| Formula | System | Method | min. d(Re–Re), intracluster [Å] | Minimum distance to surface O atoms [Å] | Bader charge transfer from the cluster to the support (positive when the cluster loses electrons) [e] | net spin magnetisation of the cluster by Hirshfeld partitioning [μ_B] | Energy to detach the cluster from the support with its shape held frozen (positive if bound) [eV] |
|---|---|---|---|---|---|---|---|
| a 2-atom Re cluster on bare wurtzite ZnO(10-10) | lowest heaped or upright form | r2SCAN+rVV10 | 2.14 | 2.18 | 0.63 | 1.8 | 3.96 |